{"formula": "Ti₂SnSiO₈", "sg": "Pmmm, orthorhombic", "xc": "DFT-PBEsol", "E_f [eV/atom]": -2.6}
{"formula": "alpha-Mg₃Bi₂", "xc": "optB86b-vdW", "frequency of the lowest Γ-point optical mode (negative values denote imaginary frequencies) [1/cm]": 51.75}
{"formula": "BaSrPb₂O₆", "sg": "Cmmm, orthorhombic", "xc": "DFT-PBE", "frequency of the lowest Γ-point optical mode (negative values denote imaginary frequencies) [1/cm]": -81.43}
{"formula": "Mo₆PbS₈ Chevrel phase", "xc": "PET-OMat-S (machine-learned potential)", "E_f [eV/atom]": -0.7}